Calculated properties

We ran transition-state theory on rev-vdW-DF2//r2SCAN+rVV10 on the ligand transfer F* + AlF(CH3)2 → CH3* + AlF2(CH3), which hands CH3 to a top Si atom (originally bonded to 3 O and 1 F) on crystalline SiO$_{2}$ in the α-cristobalite form, (101) face, with 4.9 F atoms/nm² (surface area of 1.63 nm² per cell) (remark: r2SCAN+rVV10 missed its lab check on barriers; a higher saddle may lie on the way) and found that its log10(rate/s⁻¹) per free site, from the gas at 1 Torr and 150 °C is -5.8, its log10(rate/s⁻¹) per free site, from the gas at 1 Torr and 250 °C is -4.8, its log10(rate/s⁻¹) per free site, from the gas at 1 Torr and 350 °C is -4.1, its log10 k (k in s⁻¹) at 150 °C, starting from the adsorbed state is 1.0, its log10 k (k in s⁻¹) at 250 °C, starting from the adsorbed state is 2.9 and its log10 k (k in s⁻¹) at 350 °C, starting from the adsorbed state is 4.2. We ran transition-state theory on HSE06-D3(BJ)//r2SCAN+rVV10 with a ωB97M-V cluster correction on the reaction S-H* + WF6 → S-WF5* + HF (first ligand exchange) on Ge(100)-(2×1) with one SH and one H per dimer, all SH on the same side of the dimer row (A = 1.28 nm² per surface cell) (remark: r2SCAN+rVV10 missed its lab check on barriers) and found that its log10(rate/s⁻¹) per free site from the gas at 1 Torr, 100 °C is -10.3, its log10(rate/s⁻¹) per free site from the gas at 1 Torr, 200 °C is -8.1, its log10(rate/s⁻¹) per free site from the gas at 1 Torr, 300 °C is -6.7, its log10(rate/s⁻¹) per free site from the gas at 1 Torr, 400 °C is -5.7, its log10 k (s⁻¹) for barrier crossing from the adsorbed state, 100 °C is -3.7 and its log10 k (s⁻¹) for barrier crossing from the adsorbed state, 200 °C is -0.7. When the etch step Cl2(g) → Cl (held as an anion, near the surface but with no covalent bond to it) + Cl (on its neighbour Si), with the surface's Si-Si parted (the first reaction of Cl2 near the Si-Si back bond of (*Si)2(*SiH)SiCl) on dimer-reconstructed Si(100)-(2×1) surface with each dimer atom capped by one H (surface area of 1.18 nm² per cell) is calculated with transition-state theory on RPBE//r2SCAN+rVV10 (remark: r2SCAN+rVV10 missed its lab check on barriers; a lower path may exist; a structure isn't fully relaxed; another bond may react more easily), the log10(rate/s⁻¹) per free site, from the gas at 1 Torr and 25 °C is -13.6, the log10(rate/s⁻¹) per free site, from the gas at 1 Torr and 250 °C is -6.6 and the log10(rate/s⁻¹) per free site, from the gas at 1 Torr and 600 °C is -2.7. When the etch step (*N)2(*NH)Si(OH) + HCl(g) → (*N)2(*NH)SiCl + H2O(g) (HCl replacing OH) on β-Si3N4(0001) with 6.0 NH2 and 6.0 NH per nm² (1.50 nm² cell) is calculated with transition-state theory on rev-vdW-DF2//r2SCAN+rVV10 (remark: r2SCAN+rVV10 missed its lab check on barriers; a higher saddle may lie on the way), the log10(r/s⁻¹) for barrier crossing per vacant site from the gas at 1 Torr and 250 °C is -11.3 and the log10(r/s⁻¹) for barrier crossing per vacant site from the gas at 1 Torr and 600 °C is -5.6.